DFT results

## In3AlN3As (Pm)
GGA-PBEsol results
formation energy: -0.13 eV per atom

## ZrV$_{4}$N$_{5}$ (Immm)
GGA-PBEsol results
formation energy: -1.28 eV per atom

## ReWTe$_{4}$ (P$\bar{6}$m2)
PET-OMAD-S (machine-learned potential) results
remark: doubtful: it includes the strain energy of another functional's geometry
formation energy: 0.13 eV per atom

## BaAl$_{2}$SnO$_{6}$ (P4/mmm)
r²SCAN results
formation energy: -2.50 eV per atom

## GaAl$_{5}$As$_{6}$ (Pm)
PET-MAD-S 1.6+D3(BJ) (machine-learned potential) results
formation energy: -0.57 eV per atom

## Hf$_{2}$ZrNbO$_{8}$ (Cmmm)
MACE-MPA-0 (machine-learned potential) results
formation energy: -3.36 eV per atom

## AuAlO$_{2}$ (P4/mmm)
MACE-MPA-0 (machine-learned potential) results
remark: doubtful: it includes the strain energy of another functional's geometry
formation energy: -1.19 eV per atom

## PbSrZr2O6 (Amm2)
GGA-PBEsol results
formation energy: -2.97 eV per atom

## PtNi$_{5}$ (Cmmm), FM state
GGA-PBE results
formation energy: -0.04 eV per atom

## MoSSe (P3m1)
DFT-LDA results
remark: doubtful: it includes the strain energy of another functional's geometry
formation energy: -0.90 eV per atom

## HfP$_{2}$S$_{6}$ (Fdd2)
GGA-PBEsol results
formation energy: -0.70 eV per atom

## ordered GaAs$_{0.75}$Sb$_{0.25}$ (Pmm2)
GGA-PBEsol results
formation energy: -0.24 eV per atom